Computed values

Calculations on GaAu4Ca2Ge3 [P-4m2] (at 4 gigapascals) with AM05 (remark: doubtful: the average over energy may be far from the value at the Fermi level itself, and can even change the other way) yield a density of states within about 0.2 eV of the Fermi level of 0.372 states/eV per atom.
With PET-OMat-S+D3(BJ) (machine-learned potential), we obtain for Al2SeS [Cm] a volume of 23.4 Å³/atom.
Calculations on Ni5Cu [P-6m2] with r²SCAN yield a density of states within about 0.2 eV of the Fermi level of 1.222 states/eV per atom, a spin polarisation near the Fermi level of -75.98 %, a shear modulus (Hill average) of 83.15 GPa, a Young's modulus (Hill average) of 218.3 GPa, an elastic constant C11 of 329.7 GPa and an elastic constant C12 of 142.2 GPa.
With r²SCAN, we obtain for InHf4Ge [Cmmm] a formation energy of -0.28 eV/atom.
Calculations on Cu5Ge [R32] with MACE-MPA-0 (machine-learned potential) yield a volume of 12.5 Å³/atom.
With PET-MAD-S 1.6 (machine-learned potential), we obtain for CdTa2 [Fmmm] a shear modulus (Hill average) of 60.57 GPa, a Young's modulus (Hill average) of 159.6 GPa, a Poisson's ratio (Hill average) of 0.317, a longitudinal speed of sound in a polycrystal of 3.998 km/s, a transverse speed of sound in a polycrystal of 2.068 km/s and an elastic Debye temperature of 260.4 K.
With PBEsol, we obtain for Al9Cu4Ni2 [P-3m1] (at 10 gigapascals) a volume of 13.3 Å³/atom.
With r²SCAN, we obtain for AlGa3As3Sb [R3m] (+2.4% (0001) biaxial strain) an energy relative to the unstrained cell of 12.56 meV/atom and a mean in-plane stress, positive in tension of 3.372 GPa.
Calculations on C4H12Br4CuN2 [C2/c] (at 9 gigapascals) with HSE06+D3 yield a largest spin moment on one atom of 0.523 μB.
With r²SCAN, we obtain for ZnHgCd2S4 [Cm] a formation energy of -0.68 eV/atom.
Calculations on TiSn2O4 [P42/mbc] with MACE-MPA-0 (machine-learned potential) yield a formation energy of -2.19 eV/atom.
With r²SCAN, we obtain for Ge2SnSiO8 [Imm2] a lattice constant a of 6.238 Å, a lattice constant b of 6.356 Å, a lattice constant c of 5.835 Å, a density of 6.030 g/cm³ and a mean distance to the nearest neighbour of 1.844 Å.